Simulation summary

HSE06 predicts that a defect pair of a substitutional C impurity at the O site and a substitutional Sn impurity at the Hf site in m-hafnium oxide (on the O site with 3 Hf neighbours at a mean 2.08 Å, net spin 1 μB at charge +3 and 0 μB at charge +2) (remark: it has rearranged away from the named sites; one charge is never the lowest (negative U); the host also self-traps holes; such energies were too low in their lab check) has a vertical emission energy if radiative (hole capture at charge +2) of 0.95 eV and a vertical photoionization energy (hole release from charge +3) of 3.55 eV.